{"compound": "GaN", "system": "magnesium-phosphorus pair (MgGa–PN)", "method": "HSE06", "remark": "Mg_Ga–P_N(+5) may not be converged; Mg_Ga–P_N can rearrange into a lower defect", "pairing energy for EF at the VBM (energy cost of separating the pair) [eV]": 3.76}
{"compound": "Nb2SnC MAX phase", "space_group": "P63/mmc", "system": "neutral Sn vacancy, Sn-rich", "method": "r2SCAN", "formation enthalpy [eV]": 1.21}
{"compound": "TiBa₂O₄", "space_group": "P2₁/c, no. 14", "system": "lanthanum substituting for barium (LaBa), atomic position 4e: 0.03, -0.0, 0.3", "method": "r2SCAN with HSE06 band edges", "zero-phonon line for hole capture in charge state 0 [eV]": 4.57, "lattice reorganization energy λ (h⁺ capture, initial q = 0) [eV]": 1.34, "mean phonon energy of the q → q + 1 hole-capture transition with q = 0 [meV]": 62, "lower-bound Huang-Rhys factor for capture of a hole by the defect with charge 0": 21.7, "classical activation barrier to radiationless hole capture at a centre of charge 0 [eV]": 1.95, "luminescence band maximum for radiative capture of a hole by the defect with charge 0 [eV]": 3.23}
{"compound": "Sn₂SrP₂", "space_group": "R-3m, no. 166", "method": "r2SCAN+rVV10", "average volume per atom [Å³ per atom]": 25.7}
{"compound": "Nb2Ru3Ge2", "space_group": "R3m", "system": "(01-15) surface, ending in Nb over Ru and Ge", "method": "r2SCAN", "E_vac − EF [eV]": 3.83}
{"compound": "orthorhombic-I HfO2", "space_group": "Pbca", "system": "(001) surface, ending in O over O and Hf, from the bulk band edges", "method": "r2SCAN", "ionization potential [eV]": 8.35}
{"compound": "BiGa2S4", "space_group": "P4/nnc", "system": "(101) surface, ending in half a plane of S over half a plane of Ga, half a plane of S, S, Ga, S and Bi, from the bulk band edges", "method": "HSE06", "ionization potential [eV]": 6.83}
{"compound": "KTe₃O₆F", "space_group": "R-3, no. 148", "system": "(0001)-oriented surface, K termination above 3 O, from the bulk band edges", "method": "r2SCAN", "electron affinity [eV]": 1.32}